## cubic LiScAuAl (F-43m)
rev-vdW-DF2 results
average electron effective mass: 0.82 m_e

## Cs2AlH5 (P4/mmm)
GGA-PBEsol results
average electron effective mass: 0.51 m_e